Simulation summary

wurtzite lithium chloride(11-20) slab, 13.7 Å slab / DFT-PBEsol / calculated bandgap energy 5.8 eV; vs experiment: bulk LiCl (phase not stated): band gap 9.4 eV (minimum gap)
monoclinic BiSb3Te6 (Cm), isolated sheet, 2L / HSEsol / EA 4.4 eV
FeSi-type osmium monosilicide(001) slab (P213), 4.7 Å slab / DFT-PBEsol / E_vac − E_F 5.0 eV
MoPt2, (001) film, about 12 Å thick / SCAN / density of states N(E) averaged over approximately E_F ± 0.2 eV 0.772 states/eV per atom
In2AlPAs2 (Cm), (010) surface, 6.3 Å film / DFT-PBE / average nearest-neighbor distance 2.482 angstrom / slab thickness between the outermost nuclei 4.826 angstrom / shortest interatomic distance d_min 2.333 angstrom
rocksalt hafnium(IV) carbide (Fm-3m) / DFT-PBE / lattice parameter a 4.651 angstrom / theoretical density 12.57 g/cm^3 / average nearest-neighbor distance 2.326 angstrom / shortest interatomic distance d_min 2.326 angstrom; vs experiment: a = 4.628 Å (B1), density 12.67 g/cm³ (NaCl type, X-ray density)
orthorhombic titanium orthosilicate (Cmmm) / DFT-PBE / calculated largest energy gap near the Fermi level 1.116 eV / calculated occupied-unoccupied gap 1.116 eV
monoclinic MgCuClBr3 (Cm) / PBE+D3(BJ) / magnetic moment 0.2 μ_B/atom
Sn4S7Se (P3m1) / r²SCAN+rVV10 / calculated largest energy gap near the Fermi level 0.940 eV / calculated occupied-unoccupied gap 0.940 eV
KScO2 (R-3m), (11-20) surface, 4.8 Å film / hybrid DFT (HSE06) / calculated smallest valence-to-conduction band gap at the same k-point 3.286 eV
monoclinic ordered Sc0.8In0.2N(100) slab (C2/m), 18.4 Å slab / DFT-PBEsol / E_vac − E_F 3.4 eV
rhombohedral magnesium germanium nitride (R3m), C dopant on a N site (CN) (next to 1 Ge), substitution level 1/32 / DFT-PBE (remark: doubtful: the moment doesn't fit the electron count, so bands are partly filled on this k-mesh) / net spin magnetisation per cell 1.25 μ_B / max. atomic spin moment m_s 0.430 μ_B
orthorhombic Mo3ReS8 (Pmm2) / optB88-vdW / density of states N(E) averaged over approximately E_F ± 0.4 eV 0.287 states/eV per atom
rhombohedral ScTaC2 (R-3m), W dopant on a Ta site (WTa), substitution level 1/7 / DFT-PBEsol / density of states N(E) averaged over approximately E_F ± 0.4 eV 0.174 states/eV per atom
rhombohedral ordered Sn0.5Ge0.25Si0.25(11-20) slab (R3m), 4.3 Å thick hydrogen-passivated film / RPBE / calculated bandgap energy 1.7 eV
trigonal ordered SnS0.5Se1.5 (P3m1), N dopant on a S site (NS), substitution level 1/4 / PBE+D3(BJ) / lattice parameter a 3.787 angstrom / lattice parameter c 11.44 angstrom / average nearest-neighbor distance at the 3-coordinate dopant site 2.209 angstrom / relative change in mean atomic volume -4.316 %
rhombohedral AlBN2(11-20) slab (R3m), 4.3 Å slab / rev-vdW-DF2 (remark: doubtful: it includes the strain energy of another functional's geometry) / specific surface energy 1.9 J/m²
rhombohedral ordered In0.4Ga0.2Al0.4P(11-20) slab (R3m), 8.0 Å slab / DFT (LDA) / calculated bandgap energy 1.3 eV
B20 CoGe (P213), (001) surface, 6.9 Å film / DFT (r2SCAN) / specific surface energy 1.2 J/m²
Th2S3-type dititanium trioxide(001) slab, 12.3 Å slab / SevenNet-l3i5 (machine-learned potential) / specific surface energy 1.6 J/m²
gallium monotelluride, isolated sheet / DFT-PBE / EA 3.9 eV
monoclinic La2YScO6 (Pm) / DFT (r2SCAN) (remark: doubtful: it includes the strain energy of another functional's geometry) / ΔH_f -3.8 eV per atom
hexagonal lutecium(0001) slab (P63/mmc), 21.9 Å slab / DFT-PBE / specific surface energy 1.2 J/m²
cubic sodium monosulfide(110) slab (Fm-3m), 20.3 Å slab / DFT (LDA) / specific surface energy 0.5 J/m²